formula  system  functional  remark  closest H···N contact, H of the molecule to N of the surface [angstrom]  closest O···H contact, O of the molecule to H of the surface [angstrom]  maximum adsorption-induced O–H bond stretching in the molecule [%]  total Bader charge of the adsorbed molecule [e]
a-Si₃N₄ slab terminated by NH₂ (4.3 nm⁻²) and NH (4.3 nm⁻²)  methanesulfonic acid adsorbed, 1.16 nm² supercell  r2SCAN+rVV10  one patch of a glass that a learned potential made; the slab has a lower form  1.52  2.10  11  -0.13